Computed values

According to r²SCAN+rVV10, Ca6SnGeO2 (Fm-3m) (remark: doubtful: it includes the strain energy of another functional's geometry) has a ΔE_mix vs. Pm-3m Ca3SnO and Pm-3m Ca3GeO of 5.394 meV/atom.